Computed values

Q: What does r2SCAN+rVV10 give for AlN in the flat-layer P6_3/mmc-type hexagonal structure (planarity imposed), with Mg on 16.7% and Si on 16.7% of cation sites (clamped to the wurtzite phase's (0001) plane at -1% biaxial strain, one quasi-random Al32Mg8Si8N48 cell)?
A: The CN_eff(Al) is 3.4, the mean bond length at Al sites is 1.803 angstrom, the CN_eff(Mg) is 3.8, the mean bond length at Mg sites is 1.944 angstrom, the CN_eff(Si) is 3.3 and the mean bond length at Si sites is 1.700 angstrom.